## CoNi5 (P2/m)
LAK results
density of states within about 0.2 eV of the Fermi energy: 0.724 states/eV per atom
degree of spin polarisation around E_F: -66.53 %
maximum local spin moment: 1.943 Bohr magnetons